Simulation summary

- aqueous SiF3-OSi(OH)3 + OH⁻ reaction (Si–O cleavage, SiO2 cluster model), 1 further explicit water, etchant at 1 mol/L, associative path: DLPNO-CCSD(T)/CBS//B3LYP-D4 plus ωB97M-V/SMD solvation (remark: this method missed its lab check; with so few waters the separated reactants lie too high, so the etchant seems too reactive) free energy of the product complex with respect to the isolated reactants at 25 °C -103.5 kJ mol⁻¹
- the aqueous cleavage of the Si-N bond of SiF2-NH in the ring SiF2NH(SiH2NH) (a cluster model of silicon nitride) by F⁻, 3 further explicit waters, etchant at 1 mol/L, associative path: LC-ωPBE-D3(BJ)/SMD//B3LYP-D4 (remark: this method missed its lab check) free energy of the product complex with respect to the isolated reactants at 25 °C -110.0 kJ mol⁻¹
- the aqueous cleavage of the Ti-N bond of Ti(OH)3-NH2 (a cluster model of the oxidised surface of a nitride of Ti) by HF with H3O⁺, 3 further explicit waters, etchant at 1 mol/L, its parts already together, a path on which the metal first binds the new group: PBE0-D3(BJ)/SMD//B3LYP-D4 (remark: this method missed its lab check; includes the metal's uptake of water; the metal may hold too few waters) free energy of the product complex with respect to the isolated reactants at 25 °C -90.3 kJ mol⁻¹
- Si-Si cleavage by OH⁻(aq) in silicon modeled as the SiH3-SiH3 cluster, 4 additional explicit water molecules, 1 M etchant, associative mechanism: ωB97M-V/C-PCM//B3LYP-D4 (remark: this method missed its lab check) free energy of the product complex with respect to the isolated reactants at 25 °C -81.0 kJ mol⁻¹